When PdNiSn$_{6}$ (space group #2) is calculated with PET-OMat-S (machine-learned potential), the bulk modulus B is 62 GPa.
We ran DFT-PBEsol on TiTaCr (space group #74) and found that its bulk modulus B is 196 GPa.
We ran DFT-PBEsol on HgAl$_{2}$O$_{4}$ (space group #111) and found that its bulk modulus B is 106 GPa.
When CoRh4 (space group I4/m) is calculated with DFT-HSE06, the bulk modulus B is 219 GPa.
We ran EAM (force field) on CoAu5 (space group Cmmm) (remark: not the ground state) and found that its bulk modulus B is 176 GPa.
We ran DFT-r2SCAN on InAl$_{5}$PSb$_{5}$ (space group #156) (keeping the InGa$_{5}$PSb$_{5}$ lattice) and found that its bulk modulus B is 60 GPa.
When Cd2Zn2STe3 (space group R3m) (on the lattice of Mg2Zn2STe3) is calculated with PET-OMat-S (machine-learned potential), the bulk modulus B is 47 GPa.
We ran PET-MAD-S 1.6 (machine-learned potential) on chalcopyrite AgGaTe$_{2}$ and found that its bulk modulus B is 45 GPa. When AgGaTe2 (I-42d) is measured, the bulk modulus is 35.7 GPa (chalcopyrite).